Computed values

formula  space group  method  remark  result
Cs3RbBr2I2  R-3m  GGA-PBEsol  -  orientationally averaged effective hole mass (harmonic average) 1.918 m_e
ordered AlSb0.75As0.25  P-43m  GGA-PBE  -  orientationally averaged effective hole mass (harmonic average) 0.165 m_e; AlAs–AlSb mixing energy (F-43m endmembers as reference) 23.16 meV per atom
ZrNCl  R-3m  r²SCAN  -  orientationally averaged effective hole mass (harmonic average) 0.944 m_e
ordered In0.5Ga0.5Se  Cm  PBE+D3(BJ)  -  orientationally averaged effective hole mass (harmonic average) 0.130 m_e
LiNbS3  R-3  GGA-PBEsol  -  orientationally averaged effective hole mass (harmonic average) 0.788 m_e; modulus of rigidity (Hill average) 24.17 GPa; Young's modulus (Voigt–Reuss–Hill average) 60.94 GPa; elastic constant C11 88.07 GPa; elastic constant C12 28.45 GPa
ZrSnSSe3  Cm  PBE+D3(BJ)  -  orientationally averaged effective hole mass (harmonic average) 0.393 m_e
ZrGeSi4N8  F-43m  GGA-PBEsol  -  orientationally averaged effective hole mass (harmonic average) 1.578 m_e; modulus of rigidity (Hill average) 135.5 GPa; Young's modulus (Voigt–Reuss–Hill average) 346.1 GPa; highest zone-center phonon frequency of the computed cell 1020 cm^-1; GeSi2N4–ZrSi2N4 mixing energy (Fd-3m endmembers as reference) 25.50 meV per atom; Poisson's ratio (Hill) 0.277
Rb2PtCl3Br3  R3m  r2SCAN+D3(BJ)  doubtful  orientationally averaged effective hole mass (harmonic average) 1.532 m_e
Mg2CdZnO4  R3m  PBE+D3(BJ)  -  orientationally averaged effective hole mass (harmonic average) 1.180 m_e
ScIn3O6  R3  GGA-PBEsol  doubtful  orientationally averaged effective hole mass (harmonic average) 1.990 m_e
ordered Mg0.5Cd0.5F2  P4/mmm  LDA  -  orientationally averaged effective hole mass (harmonic average) 1.984 m_e
Sc2AlN3  Immm  r²SCAN  -  orientationally averaged effective hole mass (harmonic average) 0.404 m_e; modulus of rigidity (Hill average) 163.1 GPa; Young's modulus (Voigt–Reuss–Hill average) 394.1 GPa; Poisson's ratio (Hill) 0.208; longitudinal sound velocity v_l (polycrystalline) 10.24 km s⁻¹; polycrystalline shear wave velocity 6.217 km s⁻¹
Y3TlZnAs2P2  Cmm2  GGA-PBEsol  doubtful  orientationally averaged effective hole mass (harmonic average) 0.808 m_e
CdTeMoO6  P-421m  r2SCAN+D3(BJ)  doubtful  orientationally averaged effective hole mass (harmonic average) 2.283 m_e
In3Al3Sb2PAs3  P31m  GGA-PBE  -  orientationally averaged effective hole mass (harmonic average) 0.151 m_e
GaAl5Sb2As4  Pmm2  r²SCAN  -  orientationally averaged effective hole mass (harmonic average) 0.247 m_e; GaAl5As6–GaAl5Sb6 mixing energy (Pmm2 endmembers as reference) 18.69 meV per atom